Computed values

[PW6B95-D3(BJ)//ωB97X-D3(BJ)] RhCl₃ + SiH(CH₃)₃ → RhHCl₂ + SiCl(CH₃)₃ (gas-phase ligand exchange) (remark: not checked against measurements; a ground state's spin is unsure): ΔH‡ (298 K, triplet path, vs. separated reactants) = -81.4 kJ/mol
[PBE0-D3(BJ) on r²SCAN+rVV10 geometries] glassy La₂Si₂O₇, reaction La-O + NH3 → La-NH2 + H-O of one molecule with one La-O bond, for one 2.36 Å La–O bond chosen for its low-energy transition state, attacked La coordinated by 7 O, leaving O by 3 La, La–O–La angles 109° and 110° to that bond (remark: a learned potential made the glass): theoretical E_g(Γ) before the molecule arrives = 6.59 eV, theoretical band gap E_g of the simulation cell (Γ point, pre-reactive complex) = 6.61 eV
[optB88-vdW on rev-vdW-DF2 geometries] clean GaN(101̄0) surface, ordered monolayer of the carboxylic acid C7H6O2 (R-COOH → RCOO* + H*, R = phenyl, H* on a surface anion), areal density 2.43 nm⁻², 2-molecule supercell (remark: this kind of calculation missed its lab check; such changes were mostly too negative): vacuum level shift ΔE_vac on coating, excluding band bending = -1.33 eV
[r²SCAN+rVV10] ZB AlN containing 4.17% antimony (cation basis), fully relaxed, single Al₄₆Sb₂N₄₈ SQS: mean Bader net atomic charge on aluminum = 2.49 e, mean Bader net atomic charge on antimony = 1.41 e, mean Bader net atomic charge on nitrogen = -2.45 e
[PBEsol] Pd at the coincidence interface of Cu(111) with C-terminated 3C-SiC(-1-1-1), one solute atom per 0.72 nm², matched at 13:9 surface cells, rotated by 13.9°, SiC strained by -1.4% and -1.4% (remark: not checked against measurements; an idealized interface, with no sites tried inside the SiC): ΔE_seg for the most stable segregation site, bulk Cu substitutional reference (negative = attractive) = 0.01 eV
[HSE06] rutile TiO2 in P42/mnm, Os on Ti's site, net spin 2 μB at charge +2 and 3 μB at charge +1 (remark: depends on the cell's size): configuration coordinate displacement ΔQ for the +2/+1 transition = 1.74 amu^½ Å, largest single-atom relaxation between charge states +2 and +1 = 0.09 Å
[LAK on r²SCAN geometries] amorphous oxide of In and Ga in the atomic ratio 1:2, O atom (bonded to 4 Ga; to 3 Ga without the defect; 3.19 Å from the defect) at an O vacancy (charge 0; the missing O was bonded to 2 Ga; nearest metals Ga at 1.6 Å, Ga at 1.7 Å, Ga at 2.6 Å, In at 3.3 Å and In at 3.5 Å) (remark: such values missed their lab check; a learned potential made the glass): ¹⁷O quadrupole coupling constant (C_Q) = -3.86 MHz
[rev-vdW-DF2] Al(CH3)2Cl2 adsorbed on Al-terminated NiAl(100) (remark: this method missed its lab check; some starts fell apart, so it may be short-lived): E_f (vs. Al(s), CH₄(g), HCl(g), H₂(g)) = -3.35 eV
[r²SCAN+rVV10//rev-vdW-DF2] MoCp(CO)2(NO) adsorbed on Mo(321) precovered with 10.8 O per nm², 1.67 nm² surface supercell (remark: the same calculation in rev-vdW-DF2 missed its lab check on clean surfaces): E_ads (negative if bound) = -3.64 eV
[ωB97X-D3(BJ)] intermediate of the gas-phase ligand exchange Ni(tmeda)Cl2 + AlI3 → Ni(tmeda)ClI + AlClI2, triplet, with both the old and the new bonds; tmeda: tetramethylethylenediamine: separation of the aluminum and chlorine atoms between which the reaction forms a bond = 2.18 Å, Mayer bond order of the Al–Cl bond formed in the reaction = 0.88
[r²SCAN on HSE06 geometries] Si, O-Se pair (Oᵢ–Se(Si)), charge +1, spin 1/2, about Cs symmetry, nucleus: O with 2 Si at 1.60 to 1.64 Å, part of the defect, 3.86 Å from the atom with the most spin (remark: probably depends on the cell's size; in a test radical the isotropic part was over 25% off the all-electron value): isotropic hyperfine interaction with the oxygen-17 nucleus = -0.34 MHz, axial component of the ¹⁷O hyperfine tensor, (A∥ − A_iso)/2 = -1.08 MHz
[PBEsol on r²SCAN geometries] Ge(100)-(2×1), with one Cl on each dimer atom, one impact of a neutral 25 eV Ar atom, incident along the normal, aimed at a point 0.1 Å from the highest atom, which is Cl, on a line that passes 0.10 Å from Cl 2.0 Å above the top and 0.69 Å from Ge at the top, slab at 0 K (remark: not checked against measurements; not converged with the k-mesh; one trajectory, not a mean): post-impact energy of the relaxed slab and all species leaving it, kinetic energy excluded, with respect to the original slab and the isolated projectile = 3.41 eV
[PBEsol on r²SCAN+rVV10 geometries] rutile TiO₂ with 1 Ti replaced by La and 1 O by Cl in a supercell of 16 formula units, lowest in energy of the arrangements tried, relaxed to σ_ij = 0, Cm space group, indexed on the ideal rutile cell with a ≤ b (remark: not checked against measurements; the rutile cell can't hold a distortion that may lower it; its symmetry isn't settled): average Born effective charge of O along the a axis = -2.74 e, mean Born effective charge Z*_bb of O = -2.74 e, average c-axis Born charge of oxygen = -3.48 e, average Born effective charge of Cl along the a axis = -1.33 e, mean Born effective charge Z*_bb of Cl = -1.33 e, average c-axis Born charge of chlorine = -1.63 e
[PBEsol ΔSCF on r²SCAN+rVV10 geometries] hydroxylated (1̄11) surface of monoclinic HfO₂ (2.3 terminal OH/nm², 2.3 bridging OH/nm², 2.3 H₂O/nm²), surface Hf atom (bonded to 6 O, and to F of the adsorbate; 1.8 Å below the adsorbate-free surface's top heavy atom; one of 2 alike) beside reacted XeF2 (split into Xe (with no bond to the surface) and 2 × F (on Hf)), at a coverage of 0.76/nm² (remark: its lab check passed, but had no case like this; its calibration, in a metal, may not carry over; other products may be lower; less sure for a transition metal in a compound): E_B(Hf 4f7/2) (adsorbate-free surface E_vac = 0, calibrated to one experimental line) = 20.68 eV
[RPBE//rev-vdW-DF2] the reaction SiH3CH3* → SiH2CH3* + H* on Si-terminated TaSi2(10-12) precovered with 11.8 Si per nm², 1.53 nm² cell (remark: the reactant is unbound in this method, so this means little): reaction barrier measured from the adsorbed reactant = 0.53 eV
[rev-vdW-DF2] adsorbed CH₂NCCH splitting into adsorbed CHCN and CH₂ on the η2-CuAl(001) slab (Al/Cu-terminated, axes b < c < a) (remark: not checked against measurements): ΔE_r (each adsorbed species calculated separately) = -0.47 eV
[r²SCAN+rVV10//rev-vdW-DF2] Si₃H₈/RhSi(011) (MnP-type, b < a < c setting, Si-terminated) with 8.8 Cl/nm² preadsorbed, 1.58 nm² surface supercell (remark: the same calculation in rev-vdW-DF2 missed its lab check on clean surfaces; an adsorbed state may be short-lived; it may split as it lands): adsorption energy difference from the bare surface (positive if weaker) = 0.52 eV
[HSE06 on r²SCAN+rVV10 geometries] Mg-doped wurtzite ZnS with Mg on 50% of cation sites, fully relaxed, single Zn₂₄Mg₂₄S₄₈ SQS (remark: this method missed its lab check): theoretical band gap (counting any defect levels) = 4.0 eV
[RPBE ΔSCF on r²SCAN+rVV10 geometries] pristine CoSi₂(111) terminated by a complete Si–Co–Si triple layer, C atom (bonded to 3 C and O) of intact adsorbed tBuOH, at a coverage of 0.91/nm² (remark: its lab check passed, but had no case like this): C 1s core-level binding energy relative to E_F (calibrated against one experimental peak) = 286.90 eV
[r²SCAN with HSE06 band edges + a polaron self-interaction correction] MgZn7Se8 in F-43m, Au on Zn's site, an ordered alloy, on the 4b site with 4 Se neighbours at a mean 2.47 Å, in the growth that favours it most, with chemical potentials relative to the elements of -0.23 eV for Au and -1.67 eV for Zn (remark: not checked against measurements): defect formation energy at the valence band maximum (q = 0) = 1.13 eV
[r²SCAN+rVV10 with PBEsol's Born charges and ε∞] rutile cell of 16 TiO₂ formula units with 1 Ti replaced with B and 1 H inserted interstitially, most stable of the configurations considered, sp. gr. P1, a ≤ b (ideal rutile axes), single domain at 0 K, cell fixed at its stress-free shape and volume (remark: this method missed its lab check; the rutile cell can't hold a distortion that may lower it; the cell is polar, so this may be a frozen ferroelectric's response; undoped rutile TiO2 comes out much too soft): mean static relative permittivity = 140, static k-value in the a direction = 119, static relative permittivity along the b axis = 130, static permittivity parallel to the c axis = 170
[LAK + defect scattering theory] trigonal Al₃Ni₂ in P3̄m1, C at a vacancy of Ni near Ni on Al's site, in place of one Al atom on the 2d site (remark: not checked against measurements; another form has nearly the same energy): orientationally averaged specific residual resistivity (dilute limit) = 30.9 μΩ cm per at.%
[ωB97M-V/SMD//B3LYP-D4] the first transition state in the aqueous cleavage of the Si-Si bond of Si(OH)3-Si(SiH3)(GeH3)2 (a cluster model of SiGe) by HF2⁻, 3 further explicit waters, etchant at 1 mol/L, associative path; at this point: Si-F forms: Si–Si(leaving group) Wiberg bond index = 0.85, IAO charge on the central Si atom = 1.58 e, partial charge on the leaving silicon from intrinsic atomic orbital analysis = -0.17 e, Si-F Wiberg bond order (forming bond) = 0.17
[r²SCAN+rVV10] acetylacetone (enol) adsorbed on bare 4H-SiC(11-20), coverage 0.93 × 10¹⁴ cm⁻², molecular state (remark: at best metastable, as a reacted form is lower in r2SCAN+rVV10): total Bader charge summed over the adsorbate atoms, net of nuclear charge = -1.36 e, adsorption-induced vacuum level shift = -0.36 eV
[HSE06 on r²SCAN geometries] amorphous oxide of In and Zn in the atomic ratio 5:1, O atom (bonded to 4 In; 3.70 Å from the defect) at an O vacancy (charge +2; the missing O was bonded to 3 In; nearest metals In at 2.2 Å, In at 2.4 Å, In at 2.7 Å, Zn at 2.9 Å and In at 3.4 Å) (remark: such values missed their lab check; a learned potential made the glass): ¹⁷O quadrupole coupling constant (C_Q) = 1.59 MHz
[HSE06 on r²SCAN geometries] amorphous Ga-Zn oxide (Ga:Zn = 2:1), O atom (neighbours Ga at 1.90 Å (which has 4 O), Ga at 1.90 Å (4 O), Ga at 1.95 Å (4 O); 2.37 Å from the defect) at an O vacancy (charge +2; the missing O was bonded to 2 Ga and 2 Zn; nearest metals Ga at 2.2 Å, Zn at 2.4 Å, Ga at 2.4 Å, Zn at 2.7 Å and Zn at 2.8 Å) (remark: such values missed their lab check; a learned potential made the glass): ¹⁷O quadrupole coupling constant (C_Q) = 7.48 MHz, EFG asymmetry parameter η = 0.27
[DD-PBE0 on HSE06 geometries] beta-Ga2O3 in C2/m, vacancy of O next to a vacancy of O, charge +1, spin 1/2, on the O site with 3 Ga at a mean 1.91 Å and the O site with 3 Ga at a mean 1.87 Å, about C1 symmetry, nucleus: Ga with 5 O at 1.91 to 2.04 Å, 3.34 Å from the atom with the most spin (remark: this charge is never the stable one): ⁶⁹Ga nuclear quadrupole coupling eQV_zz/h = 29.9 MHz, spin density integrated over the atom's Voronoi cell = 0.101 electrons
[RPBE] a single Sn adatom on Ag(100) (remark: the same calculation in r2SCAN+rVV10 missed its lab check on barriers): E_d (hopping, easiest direction) = 0.525 eV, activation energy for adatom exchange with a surface atom = 0.419 eV
[HSE06 on r²SCAN geometries] amorphous oxide of Ga and Zn in the atomic ratio 1:1, O atom (bonded to 3 Ga at 1.89 Å), pristine, quenched model 5 (remark: such values missed their lab check; a learned potential made the glass): ¹⁷O quadrupole coupling constant (C_Q) = 4.90 MHz
[PBE0-D3(BJ)/SMD//B3LYP-D4] aqueous oxidation of the Si-Si bond of Si(OH)3-SiH2PH2 (a cluster model of phosphorus-doped silicon) by HO2⁻, multistep oxidation in 1 M etchant with 3 extra explicit solvent waters (remark: this method missed its lab check): ΔG‡(25 °C, largest rise from reactants or any earlier minimum) = 42.0 kJ/mol, per-bond log10 TST rate (rate in s⁻¹) for 1 M etchant at T = 25 °C = 5.4
[PBEsol on rescaled r²SCAN geometries] cubic AlPt in P2₁3, self-supporting film (orientation (100), thickness 0.73 nm), 6-atomic-layer slab, both surfaces Al/Pt-terminated and cut 0.92 Å above the next Al/Pt layer, ordered Cl adlayer on the top surface at 4.2 atoms/nm² (remark: not checked against measurements): E_ads per Cl atom (vs. ½ Cl₂, negative = exothermic, ZPE excluded) = -2.03 eV
[detailed balance with unit sticking on optB88-vdW//rev-vdW-DF2] CH₃F adsorbed on Si-terminated ZrSi₂(021) (axes c < a < b) (remark: the same calculation in rev-vdW-DF2 missed its lab check on binding energies): log₁₀ of the desorption rate coefficient in s⁻¹ at 200 °C = 11.8, log₁₀ of the desorption rate coefficient in s⁻¹ at 300 °C = 12.2, log₁₀ of the desorption rate coefficient in s⁻¹ at 400 °C = 12.5